Calculated properties

SrCaCl4 (space group P4/nmm), 2 + 2 superlattice / r²SCAN / average volume per atom 26.7 A^3/atom